| Formula | Space group | System | Method | Paramagnetic bandgap E_g calculated with DMFT [eV] | Largest persistent on-site moment along one axis in the paramagnetic DMFT solution [Bohr magnetons] | Largest DMFT instantaneous on-site magnetic moment (z component) [Bohr magnetons] |
|---|---|---|---|---|---|---|
| CsMnTiBr6 | P3m1 | double counting: following, kelvin: 600 | PBEsol+DMFT at 600 K, paramagnetic | 0.6 | 4.8 | 4.84 |